## Y3Ru2Zn3 (space group Cmcm)
r²SCAN results
imaginary dielectric function ε_2 (interband only) at 3 eV: 13
imaginary dielectric function ε_2 (interband only) at 5 eV: 5.9

## LaSc2Zr (space group Pmmm)
r²SCAN results
imaginary dielectric function ε_2 (interband only) at 0.5 eV: 91
imaginary dielectric function ε_2 (interband only) at 0.75 eV: 49
imaginary dielectric function ε_2 (interband only) at 1 eV: 40
imaginary dielectric function ε_2 (interband only) at 1.25 eV: 33
imaginary dielectric function ε_2 (interband only) at 1.5 eV: 26
imaginary dielectric function ε_2 (interband only) at 2 eV: 17

## Nb6RuIr (space group Pm-3)
r²SCAN results
imaginary dielectric function ε_2 (interband only) at 3 eV: 22
imaginary dielectric function ε_2 (interband only) at 5 eV: 15

## Mg14SnSb (space group P-6m2)
r²SCAN results
imaginary dielectric function ε_2 (interband only) at 3 eV: 5.8
imaginary dielectric function ε_2 (interband only) at 5 eV: 1.1

## orthorhombic Y₂ZrIr₂ (space group Immm, No. 71)
r²SCAN results
imaginary dielectric function ε_2 (interband only) at 0.5 eV: 68
imaginary dielectric function ε_2 (interband only) at 0.75 eV: 51
imaginary dielectric function ε_2 (interband only) at 1 eV: 36
imaginary dielectric function ε_2 (interband only) at 1.25 eV: 29
imaginary dielectric function ε_2 (interband only) at 1.5 eV: 22
imaginary dielectric function ε_2 (interband only) at 2 eV: 20

## La8MgAl7O24 (space group Pm-3m)
r²SCAN results
imaginary dielectric function ε_2 (interband only) at 0.5 eV: 0.60
imaginary dielectric function ε_2 (interband only) at 0.75 eV: 0.21
imaginary dielectric function ε_2 (interband only) at 1 eV: 0.42
imaginary dielectric function ε_2 (interband only) at 1.25 eV: 0.27
imaginary dielectric function ε_2 (interband only) at 1.5 eV: 0.20
imaginary dielectric function ε_2 (interband only) at 2 eV: 0.01

## rhombohedral La₈P₃SeS₄ (space group R3̄m, No. 166)
r²SCAN+rVV10 results
imaginary dielectric function ε_2 (interband only) at 0.5 eV: 12
imaginary dielectric function ε_2 (interband only) at 0.75 eV: 3.0
imaginary dielectric function ε_2 (interband only) at 1 eV: 1.1
imaginary dielectric function ε_2 (interband only) at 1.25 eV: 0.70
imaginary dielectric function ε_2 (interband only) at 1.5 eV: 0.54
imaginary dielectric function ε_2 (interband only) at 2 eV: 0.93

## rhombohedral Sc₄Hf₃NbN₈ (space group R3̄m, No. 166)
r²SCAN results
imaginary dielectric function ε_2 (interband only) at 3 eV: 2.3
imaginary dielectric function ε_2 (interband only) at 5 eV: 4.5

## orthorhombic CaMg₃Pd (space group Cmmm, No. 65)
r²SCAN results
imaginary dielectric function ε_2 (interband only) at 0.5 eV: 79
imaginary dielectric function ε_2 (interband only) at 0.75 eV: 43
imaginary dielectric function ε_2 (interband only) at 1 eV: 29
imaginary dielectric function ε_2 (interband only) at 1.25 eV: 19
imaginary dielectric function ε_2 (interband only) at 1.5 eV: 11
imaginary dielectric function ε_2 (interband only) at 2 eV: 8.5

## rhombohedral Rh₃Ir₃Pt (space group R3̄, No. 148)
r²SCAN results
imaginary dielectric function ε_2 (interband only) at 3 eV: 16
imaginary dielectric function ε_2 (interband only) at 5 eV: 4.0

## monoclinic PtBi₅ (space group Cm, No. 8)
r²SCAN+rVV10 results
imaginary dielectric function ε_2 (interband only) at 3 eV: 15
imaginary dielectric function ε_2 (interband only) at 5 eV: 5.6

## Ti4CuAlC2 (space group P-6m2)
r²SCAN results
imaginary dielectric function ε_2 (interband only) at 0.5 eV: 51
imaginary dielectric function ε_2 (interband only) at 0.75 eV: 39
imaginary dielectric function ε_2 (interband only) at 1 eV: 31
imaginary dielectric function ε_2 (interband only) at 1.25 eV: 24
imaginary dielectric function ε_2 (interband only) at 1.5 eV: 18
imaginary dielectric function ε_2 (interband only) at 2 eV: 13

## Ca2Pt3Al4Si (space group P-4m2)
r²SCAN results
imaginary dielectric function ε_2 (interband only) at 0.5 eV: 86
imaginary dielectric function ε_2 (interband only) at 0.75 eV: 43
imaginary dielectric function ε_2 (interband only) at 1 eV: 35
imaginary dielectric function ε_2 (interband only) at 1.25 eV: 26
imaginary dielectric function ε_2 (interband only) at 1.5 eV: 17
imaginary dielectric function ε_2 (interband only) at 2 eV: 21

## tetragonal PaSnN (space group P4/nmm, No. 129)
r²SCAN results
imaginary dielectric function ε_2 (interband only) at 3 eV: 12
imaginary dielectric function ε_2 (interband only) at 5 eV: 9.5

## Ca2IrCu2 (space group C2/c)
r²SCAN results
imaginary dielectric function ε_2 (interband only) at 0.5 eV: 51
imaginary dielectric function ε_2 (interband only) at 0.75 eV: 38
imaginary dielectric function ε_2 (interband only) at 1 eV: 29
imaginary dielectric function ε_2 (interband only) at 1.25 eV: 23
imaginary dielectric function ε_2 (interband only) at 1.5 eV: 19
imaginary dielectric function ε_2 (interband only) at 2 eV: 17

## monoclinic Mo₂Pd₃Pt₂ (space group C2/m, No. 12)
r²SCAN results
imaginary dielectric function ε_2 (interband only) at 3 eV: 23
imaginary dielectric function ε_2 (interband only) at 5 eV: 6.9

## orthorhombic Pd₂Au₃ (space group Cmcm, No. 63)
r²SCAN results
imaginary dielectric function ε_2 (interband only) at 0.5 eV: 68
imaginary dielectric function ε_2 (interband only) at 0.75 eV: 44
imaginary dielectric function ε_2 (interband only) at 1 eV: 36
imaginary dielectric function ε_2 (interband only) at 1.25 eV: 28
imaginary dielectric function ε_2 (interband only) at 1.5 eV: 23
imaginary dielectric function ε_2 (interband only) at 2 eV: 18

## cubic YMgAgCd (space group F4̄3m, No. 216)
r²SCAN results
imaginary dielectric function ε_2 (interband only) at 3 eV: 15
imaginary dielectric function ε_2 (interband only) at 5 eV: 6.4

## Zr2P (space group Pnma)
r²SCAN results
imaginary dielectric function ε_2 (interband only) at 3 eV: 13
imaginary dielectric function ε_2 (interband only) at 5 eV: 10

## Ni7SnP2 (space group I4/mmm)
r²SCAN results
imaginary dielectric function ε_2 (interband only) at 3 eV: 8.6
imaginary dielectric function ε_2 (interband only) at 5 eV: 5.9

## tetragonal Ca₂Zn₄Ga₃Ge (space group P4̄m2, No. 115)
r²SCAN results
imaginary dielectric function ε_2 (interband only) at 3 eV: 18
imaginary dielectric function ε_2 (interband only) at 5 eV: 5.7

## orthorhombic ScMgInGa (space group Pmmm, No. 47)
r²SCAN results
imaginary dielectric function ε_2 (interband only) at 0.5 eV: 24
imaginary dielectric function ε_2 (interband only) at 0.75 eV: 21
imaginary dielectric function ε_2 (interband only) at 1 eV: 19
imaginary dielectric function ε_2 (interband only) at 1.25 eV: 19
imaginary dielectric function ε_2 (interband only) at 1.5 eV: 34
imaginary dielectric function ε_2 (interband only) at 2 eV: 33

## rhombohedral Rh₃Zn₃Sb (space group R3̄m, No. 166)
r²SCAN results
imaginary dielectric function ε_2 (interband only) at 3 eV: 7.5
imaginary dielectric function ε_2 (interband only) at 5 eV: 6.9

## Ti3Ir2Ge3 (space group P-62m)
r²SCAN results
imaginary dielectric function ε_2 (interband only) at 3 eV: 22
imaginary dielectric function ε_2 (interband only) at 5 eV: 12

## monoclinic Y₃Au₃Ga₈ (space group C2/m, No. 12)
r²SCAN results
imaginary dielectric function ε_2 (interband only) at 0.5 eV: 96
imaginary dielectric function ε_2 (interband only) at 0.75 eV: 58
imaginary dielectric function ε_2 (interband only) at 1 eV: 38
imaginary dielectric function ε_2 (interband only) at 1.25 eV: 32
imaginary dielectric function ε_2 (interband only) at 1.5 eV: 34
imaginary dielectric function ε_2 (interband only) at 2 eV: 24

## tetragonal ZrVAl₆ (space group P4/mmm, No. 123)
r²SCAN results
imaginary dielectric function ε_2 (interband only) at 0.5 eV: 32
imaginary dielectric function ε_2 (interband only) at 0.75 eV: 27
imaginary dielectric function ε_2 (interband only) at 1 eV: 19
imaginary dielectric function ε_2 (interband only) at 1.25 eV: 20
imaginary dielectric function ε_2 (interband only) at 1.5 eV: 25
imaginary dielectric function ε_2 (interband only) at 2 eV: 21

## orthorhombic TlAuBr₃ (space group Cmc2₁, No. 36)
r²SCAN+rVV10 results
imaginary dielectric function ε_2 (interband only) at 3 eV: 1.5
imaginary dielectric function ε_2 (interband only) at 5 eV: 5.8

## Cu4AgBi (space group F-43m)
r²SCAN results
imaginary dielectric function ε_2 (interband only) at 3 eV: 14
imaginary dielectric function ε_2 (interband only) at 5 eV: 5.7

## Ba2PdAu3Al4 (space group P-4m2)
r²SCAN results
imaginary dielectric function ε_2 (interband only) at 0.5 eV: 71
imaginary dielectric function ε_2 (interband only) at 0.75 eV: 54
imaginary dielectric function ε_2 (interband only) at 1 eV: 44
imaginary dielectric function ε_2 (interband only) at 1.25 eV: 28
imaginary dielectric function ε_2 (interband only) at 1.5 eV: 24
imaginary dielectric function ε_2 (interband only) at 2 eV: 14

## tetragonal ordered BaPt₂Sb₁.₅As₀.₅ (space group P4̄m2, No. 115)
r²SCAN results
imaginary dielectric function ε_2 (interband only) at 0.5 eV: 46
imaginary dielectric function ε_2 (interband only) at 0.75 eV: 30
imaginary dielectric function ε_2 (interband only) at 1 eV: 25
imaginary dielectric function ε_2 (interband only) at 1.25 eV: 23
imaginary dielectric function ε_2 (interband only) at 1.5 eV: 17
imaginary dielectric function ε_2 (interband only) at 2 eV: 11

## tetragonal ordered CaAu₂In₀.₅Al₁.₅ (space group P4̄m2, No. 115)
r²SCAN results
imaginary dielectric function ε_2 (interband only) at 3 eV: 5.4
imaginary dielectric function ε_2 (interband only) at 5 eV: 5.6

## cubic HfFeRhSn (space group F4̄3m, No. 216)
r²SCAN results
imaginary dielectric function ε_2 (interband only) at 3 eV: 14
imaginary dielectric function ε_2 (interband only) at 5 eV: 12